{"compound": "bare Cu(111) vs. methylated a-SiO₂ as a SiOCH model (2.8 nm⁻² Si-CH₃, 1.4 nm⁻² OH)", "system": "initial uptake of TiBr4 with no inhibitor, precursor at 10 Pa", "method": "transition-state theory on optB88-vdW//r²SCAN+rVV10 (no better than guessing on published processes)", "remark": "r2SCAN+rVV10 missed its lab check on sticking probabilities; first steps on ideal surfaces, not a film's selectivity; one patch of a glass that a learned potential made; the limits are for a further step that takes 1 s or no time; the slab may have a lower form; this approach missed its lab check on selectivity; uptake on Cu(111) is rough", "lower limit of log10 of the uptake rate on Cu(111) over that on SiOCH (250 °C)": -1.3, "lower limit of log10 of the uptake rate on Cu(111) over that on SiOCH (400 °C)": -3.6, "lower limit of log10 of the uptake rate on Cu(111) over that on SiOCH (550 °C)": -5.1, "upper limit of log10 of the uptake rate on Cu(111) over that on SiOCH (250 °C)": 2.7, "upper limit of log10 of the uptake rate on Cu(111) over that on SiOCH (400 °C)": 3.1, "upper limit of log10 of the uptake rate on Cu(111) over that on SiOCH (550 °C)": 3.3}
{"compound": "a-InGaZnO (In:Ga:Zn = 4:2:3)", "system": "O atom (of a hydroxyl; neighbours In at 2.08 Å (which has 6 O), In at 2.20 Å (5 O); H at 0.971 Å; 0.97 Å from the defect) at interstitial H (charge +1; as a hydroxyl; nearest metals Ga at 2.4 Å, Zn at 2.5 Å, In at 2.5 Å, Zn at 2.7 Å and In at 2.7 Å), 1 eV broadening, energy scale calibrated to ZnO's measured peak", "method": "r²SCAN with half a core hole", "remark": "not checked against measurements; a learned potential made the glass", "peak cross-section of the O K-edge absorption (1st of 2 peaks) [Mb]": 0.80, "peak cross-section of the O K-edge absorption (2nd of 2 peaks) [Mb]": 1.09}
{"compound": "a-InGaZnO (In:Ga:Zn = 5:1:6)", "system": "O atom (neighbours Ga at 1.86 Å (which has 4 O), Zn at 2.03 Å (3 O), In at 2.15 Å (6 O), Zn at 2.45 Å (5 O); 3.5 Å from the defect) at an O vacancy holding one H (charge -1; as H on metal; the missing O was bonded to 2 In and 2 Zn; nearest metals Zn at 1.8 Å, In at 2.0 Å, Zn at 2.3 Å, In at 2.7 Å and In at 3.7 Å)", "method": "LAK ΔSCF on r²SCAN geometries", "remark": "not checked against measurements; a learned potential made the glass; it may ionize in a larger cell; metals trap two of the electrons, and in HSE06 such forms are almost never as stable as charge +1; without the cell's charged background, about 0.2 eV higher per unit of positive charge", "core-level O 1s binding-energy shift (relative to its element's mean in the defect-free film) [eV]": -0.47}
{"compound": "gaseous AsH2(SMe)", "system": "name: (methanethiolato)arsine", "method": "binary-encounter-Bethe (BEB) theory on Hartree-Fock orbitals with an ωB97M-V threshold", "remark": "not checked against measurements", "peak total electron-impact ionization cross section [Å²]": 11.5, "electron energy at the peak of the ionization cross section [eV]": 62}
{"compound": "TaN (tantalum nitride)", "space_group": "Fm3̄m", "system": "random vacancies on the N sublattice, 2.9 per 100 lattice sites, or 6% of the N sites", "method": "DFT (PBEsol)", "remark": "the perfect host distorts too", "typical distance from N to the nearest N [Å]": 2.90, "typical distance from N to the nearest Ta [Å]": 2.17, "typical distance from Ta to the nearest Ta [Å]": 2.86}
{"compound": "diamond-cubic germanium", "system": "Ir_{Ge}, net spin 1 μB at charge 0 and 0 μB at charge -1", "method": "HSE06 hybrid DFT", "remark": "the spin is unsure; such values missed their lab check", "relaxation energy (charge 0, from the geometry of charge -1) [eV]": 0.18, "Huang Rhys factor (charge 0, from the geometry of charge -1)": 17, "effective phonon energy (charge 0, along the 0/-1 configuration coordinate) [meV]": 11, "relaxation energy (charge -1, from the geometry of charge 0) [eV]": 0.17, "Huang Rhys factor (charge -1, from the geometry of charge 0)": 16, "effective phonon energy (charge -1, along the 0/-1 configuration coordinate) [meV]": 11}
{"compound": "amorphous InGaZnO4 (cooled at 270 K/ps)", "system": "In atom (neighbours O at 2.07, 2.11, 2.11, 2.14 and 2.21 Å; nearest metal Ga at 3.08 Å), defect-free, quenched sample 7", "method": "LAK ΔSCF on r²SCAN geometries", "remark": "not checked against measurements; a learned potential made the glass", "core-level In 3d binding-energy shift (relative to its element's mean in the defect-free film) [eV]": 0.11}
{"compound": "bare RuAl(110)", "system": "C atom (in C2H5Ga; bonded to 3 H and C) of reacted GaEt3 (split into C2H5Ga (on Al and Ru) and 2 × C2H5 (on Ru)), coverage 1.00 per nm²", "method": "PBEsol ΔSCF on r²SCAN+rVV10 geometries", "remark": "its lab check passed, but had no case like this; other products may be lower; the hole is probably overscreened in this small cell; a charge-transfer final state, so the main line may lie higher", "core-level C 1s binding energy (from the Fermi level, calibrated to one measured line) [eV]": 285.04}